According to GAM, Au₃CoNi₂O₆ in C2/m (remark: not the ground state; doubtful: it includes the strain energy of another functional's geometry) has a mixing enthalpy with respect to R3̄m AuCoO₂ and R3̄m AuNiO₂ of -3.106 meV atom⁻¹.